Calculated properties

Formula & Space group & Theory & Reflectance dip wavelength [nm] & dip reflectivity R$_{dip}$ [%] \\
\hline
BaSrPd$_2$ & Pmc2$_1$ & r²SCAN & 540 & 40 \\